[the study of doping limits (r2SCAN, against HSE06's band edges)] Cu2In2Se3S (C2, No. 5): E_C − E_F at the n-type doping limit = -0.23 eV, VBM-referenced Fermi energy at the hole-doping limit = -0.15 eV
[r2SCAN] RbC4O3N2H4Br (P21/c, No. 14): ΔH_f = -0.77 eV atom⁻¹
[r2SCAN+rVV10] Sb3O2S3 (I4/mmm, No. 139): total magnetic moment per atom = 0.00 μB per atom
[r2SCAN] MgInF5 (C2/c): elongation of the equilibrium crystal habit = 1.59, flatness of the equilibrium crystal shape = 1.05, largest {hkl} Wulff area fraction = 46 %, ⟨γ⟩_Wulff = 0.57 J/m2, formation energy ΔE_f for a 5 nm crystallite = -3.161 eV atom⁻¹, equilibrium morphology sphericity = 0.88